Computed values

Within DFT (PBEsol), the (1 1 0) surface of Hf4PdCu intermetallic in #123 (11.2 Å slab) is found to have a density of states within about 0.2 eV of the Fermi level of 0.773 states/eV per atom.

The (10-10) surface of MgYTl intermetallic in #189 (6.5 Å slab) was studied in vdW-DF-C09, where its density of states within about 0.2 eV of the Fermi level equals 1.094 states/eV per atom.